DFT results

Crystal & System & Theory & Remark & Metastable ε(6+/5+) − E$_v$ [eV] \\
\hline
m-HfO$_2$ & C–Ti defect pair ($\mathrm{C_{O}}$–$\mathrm{Ti_{Hf}}$) & r2SCAN meta-GGA & C_O–Ti_Hf(+6) may not be converged & 1.97 \\